First-principles data

Within r²SCAN ΔSCF on r²SCAN+rVV10 geometries, an N atom (in C12H30HfN3; bonded to 2 C and Hf, and to Hf of the surface; one of 2 alike) of the adsorbed product of the step O-H* + Hf(NEt2)4 → O-Hf(NEt2)3* + HNEt2 on hydroxylated m-HfO₂(-111) slab with 2.3 singly coordinated and 2.3 bridge-bonded OH groups per nm² of surface (at a coverage of 0.76/nm²) (remark: not checked against measurements; the product may have lower forms) is found to have a core-level N 1s binding-energy shift (relative to N bonded to 2 C and Hf in gaseous Hf(NEt2)4) of 0.32 eV.